Calculated properties

r2SCAN gives InAlTe3 (Cc) a shear modulus of 14 GPa and a Young's modulus of 36 GPa.